Q: What does r²SCAN give for ScTiNb2C3N in P4/nmm, No. 129?
A: The bulk modulus is 272 GPa.

Task: estimate the r²SCAN+rVV10 result for Se2S7 in P3_121, No. 152.
Answer: magnetic moment 0.00 μB per atom

Q: What does r²SCAN+U give for Ti8Nb3SbO26 in P2/m, No. 10?
A: The bulk modulus is 178 GPa.

Q: What does r²SCAN give for the (001) V24Si24SbAs22Te surface in P4mm, No. 99?
A: The surface energy is 0.81 J/m².

Task: estimate the GGA-PBEsol result for KLa2Au4 in I4/mmm.
Answer: formation energy -0.59 eV per atom

Q: What does r²SCAN+rVV10 give for CuAlPo2 in I-42d?
A: The volume is 30.1 Å³ per atom.

Q: What does r²SCAN give for the (010) surface of BeAl2SnN4 in Pmn21?
A: The ionization energy is 5.12 eV.

Task: estimate the HSE result for RbY3F10 in Fm-3m.
Answer: calculated band gap 9.30 eV